{"compound": "HfPo2O6", "space_group": "Immm, #71", "system": "(011) slab", "method": "r2SCAN", "surface energy per unit area [J m-2]": 0.92}
{"compound": "Fe4Mn7V5", "space_group": "P-43m, #215", "system": "(111) slab", "method": "r2SCAN", "surface energy per unit area [J m-2]": 2.16}